one N atom replacing one O atom in amorphous In-Zn oxide (In:Zn atomic ratio 2:1), at an O site originally bonded to In at 2.13 Å, In at 2.17 Å, In at 2.18 Å, In at 2.24 Å
functional: HISS
remark: a learned potential made the glass; not checked against measurements, and a related check on crystals missed; one site in one model
transition level below conduction band (+1/-1): 0.55 eV
transition level above valence band (+1/-1): 2.14 eV

clean W(110), reaction Hf(NMe2)4 → C8H23HfN4* + H* (by C-H scission; Hf(NMe2)4 = tetrakis(dimethylamido)hafnium) at a full inhibitor layer of butylphosphonic acid (bound by BuPO3H2 → PC4H10O3* + ½ H2; 5.4 per nm²), less one molecule per cell,, 1.48 nm² cell, gas at 10 Pa
functional: transition-state theory on rev-vdW-DF2//r2SCAN+rVV10
remark: not checked against measurements; from a constrained structure, not a true saddle; the reference layer relaxed to a lower form; with estimated vibrations
log10 of the rate constant of the reaction from the adsorbed state in s⁻¹ (250 °C): -34.2

O on As's site with added H near the interface of Al2O3 on As-terminated In0.5Ga0.5As(001), 4.4 Å into the In0.5Ga0.5As from interface 1, the upper As-terminated (001) face of In0.5Ga0.5As against Al2O3
functional: HSE
remark: one site in one model; shallow levels aren't counted; its depth differs with its charge
stable charge with the Fermi level at the VBM of In0.5Ga0.5As: 2 e
stable charge with the Fermi level at the CBM of In0.5Ga0.5As: 0.00 e

bare Ru(0001) versus amorphous SiO2 with 4.1 OH per nm², initial uptake of pentakis(dimethylamido)tantalum after the inhibitor bis(dimethylamino)dimethylsilane (100 Pa; a layer with a one-molecule gap in each cell wherever it stays), precursor at 10 Pa
functional: transition-state theory on r2SCAN+rVV10 (no better than guessing on published processes)
remark: this method missed its lab check on sticking probabilities; first steps on ideal surfaces, not a film's selectivity; one patch of a glass that a learned potential made; the slab has a lower form; this approach missed its lab check on selectivity; uptake on Ru(0001) may be too high; uptake on SiO2 may be too high
log10 of the uptake rate on Ru(0001) over that on SiO2 (150 °C): 1.2
log10 of the uptake rate on Ru(0001) over that on SiO2 (250 °C): 0.4
log10 of the uptake rate on Ru(0001) over that on SiO2 (350 °C): -0.4

near-interface H interstitial in Al2O3/Si(001), 7.9 Å into the Si from interface 2, the lower (001) face of Si against Al2O3, bonded to 2 Si at charge +1, bonded to 1 Si at charge -1
functional: HSE
remark: one site in one model; this method missed its lab check
effective correlation energy U (charge 0): -0.10 eV

tetragonal-phase ZrO2 with space group P42/nmc, clamped to the polar phase's (001) plane at 0% biaxial strain, in its own lowest orientation
functional: r2SCAN+rVV10
remark: not checked against measurements
calculated band gap: 4.66 eV

ZrO2 with the monoclinic P21/c structure and dual cation substitution by La (6.25%) and W (3.12%), stress-free, one quasi-random Zr29La2WO64 cell
functional: LDA
remark: not checked against measurements
calculated band gap (counting any defect levels): 2.56 eV

gas-phase dissociative electron attachment e⁻ + GeMeF3 → GeMeF2 + F⁻
functional: B2GP-PLYP-D3(BJ)//ωB97X-D3(BJ)
remark: not checked against measurements
thermochemical threshold energy at 0 K: 2.17 eV

substitutional Ni on the Ru site at the Σ3 (112)[1-10] symmetric tilt grain boundary of CsCl-type RuAl, one solute atom per 0.87 nm²
functional: GGA-PBEsol
remark: not checked against measurements
segregation energy from a substitutional site in bulk RuAl (negative if bound) (most stable site): -0.02 eV

rhodium aluminide (Pm-3m), freestanding 0.63 nm thick membrane with (110) surface orientation, made, 3 atomic layers, with 8 Cl atoms/nm² adsorbed in an ordered layer on the top face
functional: r²SCAN
height of Cl above the film's highest atom: 1.77 Å
shortest distance from adsorbed Cl to Al: 2.44 Å
shortest distance from adsorbed Cl to Rh: 2.50 Å
shortest distance from adsorbed Cl to Cl: 2.98 Å

amorphous In-Zn mixed oxide with a molar In-to-Zn ratio of 1:5, 11 O atoms (those within 4 Å of the defect) at an O vacancy (charge +2; the missing O was bonded to 4 Zn; nearest metals Zn at 2.1 Å, Zn at 2.5 Å, Zn at 2.6 Å, Zn at 2.7 Å and Zn at 3.7 Å)
functional: r²SCAN
remark: not checked against measurements; a learned potential made the glass; includes a lasting rearrangement of the glass; without the cell's charged background, about 0.2 eV higher per unit of positive charge
mean initial-state O 1s binding-energy shift (relative to the same atoms without the defect): 0.32 eV

the reaction CH2NH* → CHNH* + H* on Ni(111)
functional: r2SCAN+rVV10//rev-vdW-DF2
remark: the same calculation in rev-vdW-DF2 missed its lab check
activation barrier from the adsorbed reactant: 0.29 eV
energy of the transition state relative to the gas-phase reactant: -1.32 eV

SiH2F2 adsorbed on Si-terminated tetragonal WSi2(112)
functional: detailed balance with unit sticking on optB88-vdW//rev-vdW-DF2
remark: the same calculation in rev-vdW-DF2 missed its lab check on binding energies
log10 of the desorption rate constant in s⁻¹ (200 °C): 12.3
log10 of the desorption rate constant in s⁻¹ (300 °C): 12.7
log10 of the desorption rate constant in s⁻¹ (400 °C): 12.9

monoclinic HfO2 (P21/c), Ru on Hf's site, charge -2, atom: O with 3 Hf at 2.06 to 2.11 Å, 2.9 Å from the defect
functional: r2SCAN ΔSCF
remark: such values missed their lab check
core-level O 1s binding-energy shift (relative to the same site in the perfect crystal): -1.15 eV
core-level O 1s binding-energy shift (relative to the mean over O's sites in the perfect crystal): -0.90 eV
initial-state part of the O 1s shift (relative to the same site in the perfect crystal): -1.09 eV
final-state (screening) part of the O 1s shift (relative to the same site in the perfect crystal): -0.06 eV

pristine CoSi2(111) terminated by a complete Si–Co–Si triple layer, F atom (in CF; bonded to C) of reacted CF2 (split into CF (on Co and Si) and F (on Si)), coverage 0.91 per nm²
functional: r2SCAN ΔSCF on r2SCAN+rVV10 geometries
remark: its lab check passed, but had no case like this; other products may be lower
core-level F 1s binding energy (from the Fermi level, calibrated to one measured line): 684.68 eV

gaseous SiHBr, name: bromosilylene
functional: ωB97M-V without VV10//ωB97X-D3(BJ)
dipole moment: 1.14 D
mean static electronic polarizability: 8.11 Å³

bare Ru(0001), (cyclopentadienyl)tris(dimethylamido)hafnium adsorbed on a full inhibitor layer of trimethoxy(propyl)silane (bound by Si(nPr)(OMe)3 → SiC6H15O3* + ½ H2; 1.9 per nm²), less one molecule per cell,, 1.57 nm² cell
functional: transition-state theory on optB88-vdW//r2SCAN+rVV10
remark: not checked against measurements; with estimated vibrations
Arrhenius activation energy of molecular desorption (250 °C): 1.89 eV
log10 of the rate constant of molecular desorption in s⁻¹ (150 °C): 1.3
log10 of the rate constant of molecular desorption in s⁻¹ (250 °C): 5.7
log10 of the rate constant of molecular desorption in s⁻¹ (350 °C): 8.6

gas-phase ligand-exchange reaction CuCl + SiH2Cl2 → CuH + SiHCl3
functional: r2SCAN-D4//ωB97X-D3(BJ)
remark: not checked against measurements; the saddle lies below the separated products
activation enthalpy at 298 K (from separated reactants, singlet path): -30.2 kJ/mol

clean (001) surface of C54-TiSi2, 3-hexyne adsorbed, 1.57 nm² cell
functional: r2SCAN+rVV10
remark: the adsorbed molecule has a nearly broken bond; the slab has a lower form
change in the cell's dipole moment on adsorption (positive if its positive end points outward): 0.33 e Å
change in work function on adsorption: -0.39 eV
zero-point correction to the adsorption energy: -0.01 eV
harmonic entropy of adsorption (250 °C, 1 bar): -225 J/(mol K)

the gas-phase dissociative electron attachment e⁻ + BOCl → BO⁻ + Cl
functional: ωB97M-V//ωB97X-D3(BJ)
remark: not checked against measurements
thermochemical threshold energy at 0 K: 2.60 eV

gaseous GaMeF2, name: difluoro(methyl)gallium
functional: ωB97M-V//ωB97X-D3(BJ)
vertical ionization energy: 12.22 eV

dissociation step Mo(HBr)(NH2)(ad) → Mo(NH2)(ad) + HBr(ad) on β-Mo2N(001) with mixed Mo/N termination
functional: r2SCAN+rVV10//rev-vdW-DF2
remark: this method puts whole depositions too far uphill
reaction energy (each species adsorbed separately): 0.04 eV

amorphous In-Zn mixed oxide with a molar In-to-Zn ratio of 1:3, H atom (of a hydroxyl; nearest O at 1.011 and 1.59 Å; its O has Zn at 1.97 Å (which has 5 O), In at 2.10 Å (6 O)) at interstitial H (charge +1; as a hydroxyl; nearest metals Zn at 2.3 Å, In at 2.5 Å, Zn at 2.7 Å, Zn at 2.7 Å and Zn at 2.8 Å)
functional: r²SCAN
remark: such values missed their lab check, which had only other elements; a learned potential made the glass; includes a lasting rearrangement of the glass
quadrupole coupling C_Q of ²H: 0.168 MHz
field-gradient asymmetry η: 0.06

surface reaction hfac(ads) + CH3CH2OH(ads) → Hhfac(ads) + CH3CH2O(ads) on Cu(111), Hhfac: hexafluoroacetylacetone (enol), hfac: hexafluoroacetylacetonate
functional: harmonic transition-state theory on rev-vdW-DF2
remark: this method missed its lab check on barriers; a lower minimum lies just before the saddle
log10 of the forward rate constant in s⁻¹ (200 °C, per site at unit coverages): 9.0
log10 of the forward rate constant in s⁻¹ (300 °C, per site at unit coverages): 9.3
log10 of the forward rate constant in s⁻¹ (400 °C, per site at unit coverages): 9.6

P21/c ZrO2 with 6.25% of the cations replaced by Al, charge-balanced by O vacancies at 1.56% site concentration, clamped to the polar phase's (001) plane at -1% biaxial strain, in its own lowest orientation, one quasi-random Zr30Al2O63 cell
functional: r2SCAN+rVV10
effective coordination number of Al: 5.2
mean bond length of Al: 1.918 Å
effective coordination number of Zr: 6.5
mean bond length of Zr: 2.125 Å
effective coordination number of O: 3.3
mean bond length of O: 2.111 Å

aluminum nitride (P63mc), ordered alloy with B substituting for 1 of 2 Al atoms, wurtzite structure, neutral AlBN2 cell of symmetry P3m1, B fills whole (0001) planes, in tension along [0001], other stresses relaxed
functional: r²SCAN
distance between the Al-N neighbours that the load stretches most (at 12.5% tensile strain): 2.179 Å
distance between the Al-N neighbours that the load stretches most (at 15% tensile strain): 2.285 Å
distance between the Al-N neighbours that the load stretches most (at 16.2% tensile strain): 2.344 Å
distance between the Al-N neighbours that the load stretches most (at 17.5% tensile strain): 2.407 Å

the aqueous cleavage of the Ge-O bond of GeH(GeH3)2-OH (a cluster model of germanium) by HCl, 3 further explicit waters, etchant at 1 mol/L, its parts already together, associative path
functional: LC-ωPBE-D3(BJ)/SMD//B3LYP-D4
remark: this method missed its lab check; no saddle was found, so a constrained structure stands in for it
Gibbs energy of the second transition state relative to the separated reactants (Ge-O breaks, 25 °C): -10.1 kJ/mol

wurtzite gallium(III) nitride (P63mc), Pt_i, net spin 0 μB at charge +4 and 1 μB at charge +3
functional: r²SCAN
remark: one charge is never the lowest (negative U); one charge would lose its carrier to a band; such values missed their lab check
relaxation energy (charge +4, from the geometry of charge +3): 0.78 eV
Huang Rhys factor (charge +4, from the geometry of charge +3): 21
effective phonon energy (charge +4, along the +4/+3 configuration coordinate): 32 meV
relaxation energy (charge +3, from the geometry of charge +4): 0.87 eV
Huang Rhys factor (charge +3, from the geometry of charge +4): 25
effective phonon energy (charge +3, along the +4/+3 configuration coordinate): 31 meV

the gas-phase ligand exchange InCl3 + Al(C2H5)3 → In(C2H5)Cl2 + Al(C2H5)2Cl
functional: transition-state theory with Eckart tunneling on ωB97M-V//ωB97X-D3(BJ)
remark: not checked against measurements; in ωB97M-V at 300 °C it's limited by collisions, so only an upper bound; part of the path wasn't followed, so the barrier may be higher; overstated, as the saddle lies below the reactants
log10 of the rate constant in cm³ molecule⁻¹ s⁻¹ (100 °C, high-pressure limit): -9.6
log10 of the rate constant in cm³ molecule⁻¹ s⁻¹ (200 °C, high-pressure limit): -9.5
log10 of the rate constant in cm³ molecule⁻¹ s⁻¹ (300 °C, high-pressure limit): -9.5
log10 of the rate constant in cm³ molecule⁻¹ s⁻¹ (400 °C, high-pressure limit): -9.5

gas-phase ion-pair formation e⁻ + GeH2(NMe2) → GeH(NMe2)⁺ + H⁻ + e⁻
functional: PBE0-D3(BJ)//ωB97X-D3(BJ)
remark: not checked against measurements
thermochemical threshold energy at 0 K: 9.35 eV

the reaction Al(CH3)3Br* → Al(CH3)2Br* + CH3* on Al-terminated Al3Ta(110)
functional: harmonic transition-state theory on RPBE//rev-vdW-DF2
log10 of the forward rate constant in s⁻¹ (200 °C): 9.1
log10 of the forward rate constant in s⁻¹ (300 °C): 9.7
log10 of the forward rate constant in s⁻¹ (400 °C): 10.2
log10 of the backward rate constant in s⁻¹ (300 °C, per site at unit coverages): 6.4

rhenium (P63/mmc), shear displacement of 1/3[-1-123] across the (11-22) slip plane
functional: PBEsol on r2SCAN geometries
remark: not checked against measurements
unstable stacking fault energy (also relaxed sideways): 2278 mJ/m²